Simulation summary

Within HSE06, Sc2HfP2(101) surface in No. 127 (slab thickness = 12.7 Å) is found to have a work function of 3.7 eV.